DFT results

| formula | space group | system | theory | result |
|---|---|---|---|---|
| L10 NiFe | P4/mmm | (110) facet, 10.5 Å film | DFT-PBE | N(E) within ~0.2 eV of EF 0.797 states/eV per atom; maximum atom-resolved spin moment 3.042 Bohr magnetons |
| tetragonal HfNi2Si2 | I4/mmm | (100) facet, 5.6 Å film | DFT-PBEsol | N(E) within ~0.2 eV of EF 0.748 states/eV per atom |